Computed values

Compound & Symmetry & Functional & Remark & Volume [Å³ per atom] \\
\hline
Ba2InBi & Amm2 & PET-OMat-S (machine-learned potential) & - & 42.4 \\
Al3NPAs & Imm2 & MACE-MPA-0 (machine-learned potential) & doubtful: it relaxed to a cell whose proportions differ from the given one's by over 8% & 17.3 \\
Zn2SeTe & P3m1 & PBEsol & - & 25.1 \\
SbI3Cl5F3 & P1 & r²SCAN+D3(BJ)-ATM & - & 30.3 \\